DFT results

1. W(110) with one threefold-site O atom per two top-layer W atoms (2×1 periodicity), surface W atom (bonded to O and 10 W, and to Si of the adsorbate; 1.1 Å below the adsorbate-free surface's top heavy atom) beside the adsorbed product of the step SiH3(NiPr2) → SiH3* + NiPr2*, at a coverage of 0.88/nm²: RPBE ΔSCF on r2SCAN+rVV10 geometries (remark: its lab check passed, but had no case like this; the product may have lower forms) core-level W 4f7/2 binding energy (from the Fermi level, calibrated to one measured line) 31.31 eV, core-level W 4f7/2 binding-energy shift (relative to the substrate's own line) -0.08 eV